A (11-20) slab of LaGa2Ge2 (P-3m1, #164) (film thickness 6.6 Å) was studied in r2SCAN meta-GGA, where its density of states N(E) averaged over approximately E_F ± 0.2 eV equals 0.286 states/eV per atom.